First-principles data

Q: What does r²SCAN+rVV10 give for the (110) surface of Sc2NO (C2/c) (9.5 Å film)?
A: The surface energy is 2.12 J/m2.

Task: estimate the r2SCAN result for Ru substituting for Y (site 1 of 2) in cubic Y2O3 (Ia-3) (1 in 16).
Answer: net spin moment of the cell 1 μB and largest spin moment on one atom 0.745 μB

Q: What does LAK give for Ag2SnGeBr6 (R3)?
A: The computed widest gap near the Fermi level is 3.081 eV and the computed gap between filled and empty levels is 3.081 eV.

Q: What does vdW-DF-C09 give for the (010) surface of SrAgAl₂Si (Imm2) (t_film = 4.4 Å)?
A: The computed band gap is 0.00 eV.

Task: estimate the r2SCAN result for the (001) surface of Ir₈Rh₂Co (C2/m) (t_film = 11.6 Å).
Answer: mean distance to the nearest neighbour 2.612 Å, distance between the film's outermost nuclei 10.70 Å and shortest distance between two atoms 2.517 Å

Task: estimate the r²SCAN+rVV10 result for Ge₂SnF₈ (C2/m).
Answer: hole mass (harmonic mean over directions) 1.911 m_e

Q: What does PBEsol give for the (100) surface of Ga₂BAs₃ (I4̄m2) (t_film = 7.5 Å)?
A: The surface energy is 0.73 J/m2.

Q: What does PBEsol give for Zr2PtNi2 (P4/mbm)?
A: The density of states within about 0.4 eV of the Fermi level is 0.678 states/eV per atom.